Pd3PtSe4S4 (space group P-1) | MACE-MPA-0 (machine-learned potential) (remark: doubtful: it relaxed to a cell whose proportions differ from the given one's by over 8%) | average volume per atom 24 Å^3/atom
Mg3Cd2O5(010) surface (space group Immm, orthorhombic), 6.7 Å film | DFT-PBEsol | average nearest-neighbor distance ⟨dNN⟩ 2.151 Å | height difference between the highest and lowest nuclei in the film 4.636 Å | minimum nearest-neighbour distance 2.074 Å
In4GaP2Sb3 (space group Cm, monoclinic) | DFT-r2SCAN | average distance from In to its 4 nearest neighbors 2.722 Å | average distance from Ga to its 4 nearest neighbors 2.583 Å
Ge3Si3N8 (space group P-6, hexagonal), Sb-for-Ge substitution (Sb_Ge), 16.7% Sb | mBJ | net magnetic moment of the simulation cell (spin only) 1 μB | maximum site-projected spin moment 0.198 μB